Within r²SCAN, the coherent interface of W(001) with TiN(001) (matched at 1:1 surface cells, rotated by 0°, TiN strained by 5.9% and 5.9%) (remark: an idealized interface; the partner is strained, as a thick film wouldn't be; a lower structure may exist) is found to have a closest W-N contact distance between the two sides of the interface of 2.02 angstrom and a closest W-Ti contact distance between the two sides of the interface of 2.93 angstrom.